crystal, space group, method, remark, result, experimental value
Ag2ZrTe3, "C2/m, no. 12", DFT-r2SCAN, -, "a-axis lattice thermal conductivity at 300 K (r2SCAN, phonon BTE) 0.85 W/(m K); κ_lat,b (300 K, BTE, r2SCAN) 1.19 W/(m K); c-axis κ_lat at 300 K from first-principles Boltzmann transport (r²SCAN) 0.73 W/(m K); phonon mean free path at 50% cumulative lattice thermal conductivity at 300 K (BTE, r2SCAN) 46.9 nm; average lattice thermal conductivity κ_L at 300 K without isotope scattering (Boltzmann transport equation, r2SCAN) 0.93 W/(m K); 4ph scattering rate Γ_4ph normalised by the total rate for heat-carrying modes at 300 K (BTE with r2SCAN force constants) 15.1 %", -
AgGaTeSe, "I212121, no. 24", DFT-r2SCAN, -, "a-axis lattice thermal conductivity at 300 K (r2SCAN, phonon BTE) 0.70 W/(m K); κ_lat,b (300 K, BTE, r2SCAN) 0.77 W/(m K); c-axis κ_lat at 300 K from first-principles Boltzmann transport (r²SCAN) 0.67 W/(m K); phonon mean free path at 50% cumulative lattice thermal conductivity at 300 K (BTE, r2SCAN) 10.4 nm; average lattice thermal conductivity κ_L at 300 K without isotope scattering (Boltzmann transport equation, r2SCAN) 0.72 W/(m K); 4ph scattering rate Γ_4ph normalised by the total rate for heat-carrying modes at 300 K (BTE with r2SCAN force constants) 29.3 %", -
AgGa3As2Te2, "P-4m2, no. 115", r²SCAN+rVV10, -, "a-axis lattice thermal conductivity at 300 K (r2SCAN, phonon BTE) 3.17 W/(m K); κ_lat,b (300 K, BTE, r2SCAN) 3.17 W/(m K); c-axis κ_lat at 300 K from first-principles Boltzmann transport (r²SCAN) 0.96 W/(m K); phonon mean free path at 50% cumulative lattice thermal conductivity at 300 K (BTE, r2SCAN) 14.1 nm; average lattice thermal conductivity κ_L at 300 K without isotope scattering (Boltzmann transport equation, r2SCAN) 2.46 W/(m K); 4ph scattering rate Γ_4ph normalised by the total rate for heat-carrying modes at 300 K (BTE with r2SCAN force constants) 24.3 %", -
YCuTe2, "P2/m, no. 10", r²SCAN+rVV10, -, "a-axis lattice thermal conductivity at 300 K (r2SCAN, phonon BTE) 1.53 W/(m K); κ_lat,b (300 K, BTE, r2SCAN) 3.00 W/(m K); c-axis κ_lat at 300 K from first-principles Boltzmann transport (r²SCAN) 2.14 W/(m K); phonon mean free path at 50% cumulative lattice thermal conductivity at 300 K (BTE, r2SCAN) 43.1 nm; average lattice thermal conductivity κ_L at 300 K without isotope scattering (Boltzmann transport equation, r2SCAN) 2.23 W/(m K); 4ph scattering rate Γ_4ph normalised by the total rate for heat-carrying modes at 300 K (BTE with r2SCAN force constants) 19.0 %", -
Y2O2Se, P-3m1, DFT-r2SCAN, -, "a-axis lattice thermal conductivity at 300 K (r2SCAN, phonon BTE) 15.75 W/(m K); κ_lat,b (300 K, BTE, r2SCAN) 15.75 W/(m K); c-axis κ_lat at 300 K from first-principles Boltzmann transport (r²SCAN) 13.60 W/(m K); phonon mean free path at 50% cumulative lattice thermal conductivity at 300 K (BTE, r2SCAN) 39.1 nm; average lattice thermal conductivity κ_L at 300 K without isotope scattering (Boltzmann transport equation, r2SCAN) 15.67 W/(m K); 4ph scattering rate Γ_4ph normalised by the total rate for heat-carrying modes at 300 K (BTE with r2SCAN force constants) 4.9 %", -
RhAs2 (rhodium diarsenide), "P21/c, no. 14", DFT-r2SCAN, -, "a-axis lattice thermal conductivity at 300 K (r2SCAN, phonon BTE) 27.23 W/(m K); κ_lat,b (300 K, BTE, r2SCAN) 30.57 W/(m K); c-axis κ_lat at 300 K from first-principles Boltzmann transport (r²SCAN) 29.48 W/(m K); phonon mean free path at 50% cumulative lattice thermal conductivity at 300 K (BTE, r2SCAN) 80.8 nm; average lattice thermal conductivity κ_L at 300 K without isotope scattering (Boltzmann transport equation, r2SCAN) 28.54 W/(m K); 4ph scattering rate Γ_4ph normalised by the total rate for heat-carrying modes at 300 K (BTE with r2SCAN force constants) 4.8 %", -
PbLa2Te4, "C2/m, no. 12", r²SCAN+rVV10, -, "a-axis lattice thermal conductivity at 300 K (r2SCAN, phonon BTE) 0.73 W/(m K); κ_lat,b (300 K, BTE, r2SCAN) 1.22 W/(m K); c-axis κ_lat at 300 K from first-principles Boltzmann transport (r²SCAN) 0.80 W/(m K); phonon mean free path at 50% cumulative lattice thermal conductivity at 300 K (BTE, r2SCAN) 23.2 nm; average lattice thermal conductivity κ_L at 300 K without isotope scattering (Boltzmann transport equation, r2SCAN) 0.95 W/(m K); 4ph scattering rate Γ_4ph normalised by the total rate for heat-carrying modes at 300 K (BTE with r2SCAN force constants) 9.1 %", -
dolomite-type BaTi(BO3)2, R-3, DFT-r2SCAN, -, "a-axis lattice thermal conductivity at 300 K (r2SCAN, phonon BTE) 3.31 W/(m K); κ_lat,b (300 K, BTE, r2SCAN) 3.31 W/(m K); c-axis κ_lat at 300 K from first-principles Boltzmann transport (r²SCAN) 0.95 W/(m K); phonon mean free path at 50% cumulative lattice thermal conductivity at 300 K (BTE, r2SCAN) 2.0 nm; average lattice thermal conductivity κ_L at 300 K without isotope scattering (Boltzmann transport equation, r2SCAN) 2.55 W/(m K); 4ph scattering rate Γ_4ph normalised by the total rate for heat-carrying modes at 300 K (BTE with r2SCAN force constants) 23.8 %", -
Li4GeO4, Cmcm, DFT-r2SCAN, -, "a-axis lattice thermal conductivity at 300 K (r2SCAN, phonon BTE) 9.93 W/(m K); κ_lat,b (300 K, BTE, r2SCAN) 8.90 W/(m K); c-axis κ_lat at 300 K from first-principles Boltzmann transport (r²SCAN) 12.34 W/(m K); phonon mean free path at 50% cumulative lattice thermal conductivity at 300 K (BTE, r2SCAN) 34.4 nm; average lattice thermal conductivity κ_L at 300 K without isotope scattering (Boltzmann transport equation, r2SCAN) 10.58 W/(m K); 4ph scattering rate Γ_4ph normalised by the total rate for heat-carrying modes at 300 K (BTE with r2SCAN force constants) 5.0 %", -
SrZnOS, P63mc, DFT-r2SCAN, -, "a-axis lattice thermal conductivity at 300 K (r2SCAN, phonon BTE) 6.15 W/(m K); κ_lat,b (300 K, BTE, r2SCAN) 6.15 W/(m K); c-axis κ_lat at 300 K from first-principles Boltzmann transport (r²SCAN) 5.15 W/(m K); phonon mean free path at 50% cumulative lattice thermal conductivity at 300 K (BTE, r2SCAN) 29.9 nm; average lattice thermal conductivity κ_L at 300 K without isotope scattering (Boltzmann transport equation, r2SCAN) 5.92 W/(m K); 4ph scattering rate Γ_4ph normalised by the total rate for heat-carrying modes at 300 K (BTE with r2SCAN force constants) 10.1 %", -
wurtzite CdSe, P63mc, r²SCAN+rVV10, -, "a-axis lattice thermal conductivity at 300 K (r2SCAN, phonon BTE) 5.07 W/(m K); κ_lat,b (300 K, BTE, r2SCAN) 5.07 W/(m K); c-axis κ_lat at 300 K from first-principles Boltzmann transport (r²SCAN) 5.56 W/(m K); phonon mean free path at 50% cumulative lattice thermal conductivity at 300 K (BTE, r2SCAN) 72.5 nm; average lattice thermal conductivity κ_L at 300 K without isotope scattering (Boltzmann transport equation, r2SCAN) 5.33 W/(m K); 4ph scattering rate Γ_4ph normalised by the total rate for heat-carrying modes at 300 K (BTE with r2SCAN force constants) 45.2 %", "thermal conductivity = 6.2 W/(m K) (hexagonal, point group 6mm, single crystal, in the basal plane, 293 K), thermal conductivity = 6.9 W/(m K) (hexagonal, single crystal, along c, undoped)"
PbSi3Te4, R3m, r²SCAN+rVV10, -, "a-axis lattice thermal conductivity at 300 K (r2SCAN, phonon BTE) 1.13 W/(m K); κ_lat,b (300 K, BTE, r2SCAN) 1.13 W/(m K); c-axis κ_lat at 300 K from first-principles Boltzmann transport (r²SCAN) 0.94 W/(m K); phonon mean free path at 50% cumulative lattice thermal conductivity at 300 K (BTE, r2SCAN) 5.6 nm; average lattice thermal conductivity κ_L at 300 K without isotope scattering (Boltzmann transport equation, r2SCAN) 1.07 W/(m K); 4ph scattering rate Γ_4ph normalised by the total rate for heat-carrying modes at 300 K (BTE with r2SCAN force constants) 14.6 %", -
ordered In0.5Al0.5O, "R-3m, no. 166", DFT-r2SCAN, "without scattering by electrons; metallic, and in good metals electrons carry most of the heat; the lattice part leaves out scattering by electrons, so may be too high", "a-axis lattice thermal conductivity at 300 K (r2SCAN, phonon BTE) 42.47 W/(m K); κ_lat,b (300 K, BTE, r2SCAN) 42.47 W/(m K); c-axis κ_lat at 300 K from first-principles Boltzmann transport (r²SCAN) 24.84 W/(m K); average lattice thermal conductivity κ_L at 300 K without isotope scattering (Boltzmann transport equation, r2SCAN) 36.66 W/(m K); r2SCAN-BTE phonon thermal conductivity at 300 K, maximised over all directions 42.47 W/(m K)", -
CaTiTeO6, "P312, no. 149", DFT-r2SCAN, -, "a-axis lattice thermal conductivity at 300 K (r2SCAN, phonon BTE) 8.46 W/(m K); κ_lat,b (300 K, BTE, r2SCAN) 8.46 W/(m K); c-axis κ_lat at 300 K from first-principles Boltzmann transport (r²SCAN) 4.55 W/(m K); phonon mean free path at 50% cumulative lattice thermal conductivity at 300 K (BTE, r2SCAN) 29.6 nm; average lattice thermal conductivity κ_L at 300 K without isotope scattering (Boltzmann transport equation, r2SCAN) 7.25 W/(m K); 4ph scattering rate Γ_4ph normalised by the total rate for heat-carrying modes at 300 K (BTE with r2SCAN force constants) 3.8 %", -
chalcopyrite magnesium germanium arsenide, -, r²SCAN+rVV10, -, "a-axis lattice thermal conductivity at 300 K (r2SCAN, phonon BTE) 14.24 W/(m K); κ_lat,b (300 K, BTE, r2SCAN) 14.24 W/(m K); c-axis κ_lat at 300 K from first-principles Boltzmann transport (r²SCAN) 15.93 W/(m K); phonon mean free path at 50% cumulative lattice thermal conductivity at 300 K (BTE, r2SCAN) 166.6 nm; average lattice thermal conductivity κ_L at 300 K without isotope scattering (Boltzmann transport equation, r2SCAN) 15.12 W/(m K); 4ph scattering rate Γ_4ph normalised by the total rate for heat-carrying modes at 300 K (BTE with r2SCAN force constants) 10.0 %", -
MgS (magnesium sulfide), "F-43m, no. 216", DFT-r2SCAN, -, "a-axis lattice thermal conductivity at 300 K (r2SCAN, phonon BTE) 43.24 W/(m K); κ_lat,b (300 K, BTE, r2SCAN) 43.24 W/(m K); c-axis κ_lat at 300 K from first-principles Boltzmann transport (r²SCAN) 43.24 W/(m K); phonon mean free path at 50% cumulative lattice thermal conductivity at 300 K (BTE, r2SCAN) 65.6 nm; average lattice thermal conductivity κ_L at 300 K without isotope scattering (Boltzmann transport equation, r2SCAN) 45.90 W/(m K); 4ph scattering rate Γ_4ph normalised by the total rate for heat-carrying modes at 300 K (BTE with r2SCAN force constants) 11.8 %", -